DFT results

## rhombohedral Ti4W (space group R-3m, No. 166)
HSE06 results
lowest zone-centre optic mode frequency (negative when imaginary): -75.25 cm-1

## trigonal InGa2Al3P6 (space group P3m1, No. 156)
PET-OMat-S (machine-learned potential) results
V/N: 21.7 A^3/atom

## hexagonal RbCdP (space group P-6m2, No. 187)
WC results
V/N: 29.4 A^3/atom

## monoclinic CsNaCdO2 (space group C2/m, No. 12)
CAM-B3LYP results
computed electronic band gap: 5.64 eV

## orthorhombic TaHf2MoCo2 (space group Fmm2, No. 42)
r2SCAN results
enthalpy of formation: -0.12 eV/atom

## hexagonal SrPdCu4 (space group P-6m2, No. 187)
optB86b-vdW results
density of states N(E) averaged over approximately EF ± 0.2 eV: 0.297 states/eV per atom

## monoclinic Ag2Te2Se (space group C2/m, No. 12), +1.2% shear deformation between [100] and [010]
PBEsol results
remark: without LO-TO splitting
highest phonon wavenumber at q = 0 (without LO–TO splitting): 169 cm-1

## MAX-phase Ti2AlN, ε_biax = -1% in the (0001) plane
CHGNet 0.3.0 (machine-learned potential) results
V/N: 13.1 A^3/atom

## Lu3CuO6 (space group P-1), +1% uniaxial strain along [100]
MACE-MPA-0 (machine-learned potential) results
remark: without LO-TO splitting
highest phonon wavenumber at q = 0 (without LO–TO splitting): 612 cm-1

## tetragonal WCoCuAl (space group P4mm, No. 99)
PET-OMat-S (machine-learned potential) results
remark: without LO-TO splitting
highest phonon wavenumber at q = 0 (without LO–TO splitting): 352 cm-1

## trigonal MoSiGe (space group P3_212, No. 153), ε_biax = +1.5% in the (0001) plane
PET-MAD-S 1.6 (machine-learned potential) results
V/N: 14.4 A^3/atom

## tetragonal AgSn3 (space group P4/mmm, No. 123)
HSE06 results
remark: without LO-TO splitting
highest phonon wavenumber at q = 0 (without LO–TO splitting): 99 cm-1